Calculated properties

r2SCAN run on Ta3HfC4 (space group P4/mmm, No. 123) finished: ΔHf = -0.85 eV per atom
r2SCAN run on BeCuS2 (space group P-4m2) finished: ΔHf = -0.71 eV per atom
PBEsol run on ordered Mg0.75Cd0.25Se (space group P-43m, No. 215) finished: ΔHf = -1.05 eV per atom
PBEsol run on Hf2TaC2N (space group P-3m1, No. 164) finished: ΔHf = -1.29 eV per atom
LAK run on CdPbSnSe3 (space group P3m1, No. 156) finished: ΔHf = -0.57 eV per atom
SevenNet-l3i5 (machine-learned potential) run on BP (boron phosphide) (space group P-6m2, No. 187) finished: ΔHf = 1.02 eV per atom [experiment: BP (cubic, F-43m): formation enthalpy = -115.5 kJ/mol (298 K)]
revPBE run on HfTaC2 (space group P4/nmm, No. 129) (remark: doubtful: it includes the strain energy of another functional's geometry) finished: ΔHf = -0.82 eV per atom
PBEsol run on NiCuSn2 (space group P-3m1, No. 164) finished: ΔHf = -0.19 eV per atom